Task: estimate the PET-OMat-S (machine-learned potential) result for Ru2Cu (space group P-6m2) (remark: without LO-TO splitting).
Answer: maximum zone-center phonon frequency (no LO-TO splitting) 283 cm⁻¹

Q: What does PET-OMat-S (machine-learned potential) give for PdAuCu2 (space group R3m) (remark: without LO-TO splitting)?
A: The maximum zone-center phonon frequency (no LO-TO splitting) is 240 cm⁻¹.

Task: estimate the r²SCAN result for monoclinic La₃Bi₆SbAs₂ (space group C2/m, #12) (biaxially strained by +1% in the (010) plane) (remark: without LO-TO splitting).
Answer: maximum zone-center phonon frequency (no LO-TO splitting) 136 cm⁻¹

Task: estimate the GGA-PBEsol result for tetragonal W₂SO₅ (space group P4mm, #99) (remark: doubtful: it relaxed to a cell whose proportions differ from the given one's by over 8%; without LO-TO splitting).
Answer: maximum zone-center phonon frequency (no LO-TO splitting) 1039 cm⁻¹

Task: estimate the GGA-PBEsol result for tetragonal thallium aluminum sulfide TlAlS₂ (space group I4/mcm, #140) (remark: without LO-TO splitting).
Answer: maximum zone-center phonon frequency (no LO-TO splitting) 492 cm⁻¹

Task: estimate the GGA-PBEsol result for Cd4Zn3Te7 (space group R3m) (remark: without LO-TO splitting).
Answer: maximum zone-center phonon frequency (no LO-TO splitting) 191 cm⁻¹

Task: estimate the r²SCAN result for Rb2MgO2 (space group Ibam) (remark: without LO-TO splitting).
Answer: maximum zone-center phonon frequency (no LO-TO splitting) 544 cm⁻¹

Task: estimate the HSE result for rhombohedral yttrium tin sulfide Y₂SnS (space group R3̄m, #166) (remark: without LO-TO splitting).
Answer: maximum zone-center phonon frequency (no LO-TO splitting) 309 cm⁻¹